## monoclinic AlCu (C2/m), randomly distributed Cu vacancies, mean over directions with stationary atoms, defect-to-lattice-site ratio 3.0:100, or 6% of the copper positions
r2SCAN + Kubo-Greenwood on PBEsol geometries results
remark: not checked against measurements
residual resistivity: 8.2 μΩ cm
residual resistivity per defect concentration: 2.7 μΩ cm per % of sites

## amorphous Ta$_{36}$Si$_{24}$N$_{40}$ (a-Ta$_{36}$Si$_{24}$N$_{40}$), melt-quenched, static structure
PBEsol + Kubo-Greenwood results
remark: the same calculation in r2SCAN missed its lab check on glasses; the true value may be far higher, owing to localization; such Si-rich glasses come out far too low; a learned potential made the glass
residual resistivity: 312 μΩ cm

## cubic Ir (Fm$\bar{3}$m), Cu randomly substituted for Ir, N$_{defects}$/N$_{sites}$ = 2.9/100, static ions, directional average
PBEsol + Kubo-Greenwood results
remark: not checked against measurements
residual resistivity: 10.2 μΩ cm
residual resistivity per defect concentration: 3.5 μΩ cm per % of sites

## cubic HfN (Fm$\bar{3}$m), Ti randomly substituted for Hf, mean over directions with stationary atoms, defect-to-lattice-site ratio 2.9:100, or 6% of the hafnium positions
PBEsol + Kubo-Greenwood results
remark: not checked against measurements; the extrapolation to zero broadening is over 20% unsure
residual resistivity: 2.9 μΩ cm
residual resistivity per defect concentration: 1.0 μΩ cm per % of sites

## NbSi2 (P6222), randomly placed Si vacancies, 12.2 per 100 lattice sites, or 18% of the Si sites, atoms at rest, averaged over directions
r2SCAN + Kubo-Greenwood on PBEsol geometries results
remark: not checked against measurements; many defects may have changed form on relaxing; not fully relaxed
residual resistivity: 202 μΩ cm
residual resistivity per defect concentration: 17 μΩ cm per % of sites

## trigonal Al$_{3}$Ni$_{2}$ (P$\bar{3}$m1), Ni randomly substituted for Al, mean over directions with stationary atoms, defect-to-lattice-site ratio 12.0:100, or 20% of the aluminum positions
LDA + Kubo-Greenwood on PBEsol geometries results
remark: not checked against measurements
residual resistivity: 63.6 μΩ cm
residual resistivity per defect concentration: 5.3 μΩ cm per % of sites

## TiSi2 (Fddd), randomly placed C atoms on Si sites, 6.2 per 100 lattice sites, or 9% of the Si sites, atoms at rest, averaged over directions
PBEsol + Kubo-Greenwood results
remark: not checked against measurements
residual resistivity: 58.9 μΩ cm
residual resistivity per defect concentration: 9.5 μΩ cm per % of sites

## cubic TiN (Fm$\bar{3}$m), Al randomly substituted for Ti, mean over directions with stationary atoms, defect-to-lattice-site ratio 2.9:100, or 6% of the titanium positions
LDA + Kubo-Greenwood on PBEsol geometries results
remark: not checked against measurements
residual resistivity: 13.1 μΩ cm
residual resistivity per defect concentration: 4.5 μΩ cm per % of sites

## amorphous Ni$_{5}$Al$_{3}$ (a-Ni$_{5}$Al$_{3}$), melt-quenched, static structure
LDA + Kubo-Greenwood on PBEsol geometries results
remark: the same calculation in r2SCAN missed its lab check on glasses; a learned potential made the glass
residual resistivity: 84.4 μΩ cm

## cubic Rh (Fm$\bar{3}$m), carbon atoms inserted at random interstitial positions, N$_{defects}$/N$_{sites}$ = 2.9/100, static ions, directional average
PBEsol + Kubo-Greenwood results
remark: not checked against measurements
residual resistivity: 5.3 μΩ cm
residual resistivity per defect concentration: 1.8 μΩ cm per % of sites

## ZrN (Fm-3m), randomly placed Zr vacancies, 2.9 per 100 lattice sites, or 6% of the Zr sites, atoms at rest, averaged over directions
r2SCAN + Kubo-Greenwood on PBEsol geometries results
remark: not checked against measurements
residual resistivity: 18.0 μΩ cm
residual resistivity per defect concentration: 6.2 μΩ cm per % of sites

## Ta2N (P-3m1), randomly placed H atoms on N sites, 12.1 per 100 lattice sites, or 36% of the N sites, atoms at rest, averaged over directions
LDA + Kubo-Greenwood on PBEsol geometries results
remark: not checked against measurements; a cell changed shape, which a film might not allow
residual resistivity: 123 μΩ cm
residual resistivity per defect concentration: 10 μΩ cm per % of sites

## cubic TaC (Fm$\bar{3}$m), Ru randomly substituted for Ta, mean over directions with stationary atoms, defect-to-lattice-site ratio 2.9:100, or 6% of the tantalum positions
r2SCAN + Kubo-Greenwood on PBEsol geometries results
remark: not checked against measurements
residual resistivity: 48.4 μΩ cm
residual resistivity per defect concentration: 17 μΩ cm per % of sites

## Al2Sc (Fd-3m), randomly placed Sc atoms on Al sites, 5.9 per 100 lattice sites, or 9% of the Al sites, atoms at rest, averaged over directions
LDA + Kubo-Greenwood on PBEsol geometries results
remark: not checked against measurements
residual resistivity: 129 μΩ cm
residual resistivity per defect concentration: 22 μΩ cm per % of sites

## YAl (Cmcm), antisite disorder, long-range order parameter 0.00, where 1 is ordered and 0 random, atoms at rest, averaged over directions
PBEsol + Kubo-Greenwood results
remark: not checked against measurements; even the perfect host changes shape in PBEsol, so it may not keep this structure; the lattice partly rebuilt itself on relaxing; a cell changed shape, which a film might not allow
residual resistivity: 193 μΩ cm

## tetragonal Al$_{2}$Cu (I4/mcm), Al randomly substituted for Cu, mean over directions with stationary atoms, defect-to-lattice-site ratio 6.2:100, or 19% of the copper positions
r2SCAN + Kubo-Greenwood on PBEsol geometries results
remark: not checked against measurements; the extrapolation to zero broadening is over 20% unsure; may be somewhat high, as the method gives the perfect crystal a resistivity too
residual resistivity: 5.1 μΩ cm
residual resistivity per defect concentration: 0.82 μΩ cm per % of sites